First-principles data

compound  symmetry  method  formation energy from the elements [eV atom⁻¹]
Mg2Mo3O8  No. 186  r²SCAN+U  -2.29
ZnPtO3  No. 148  r2SCAN meta-GGA  -1.01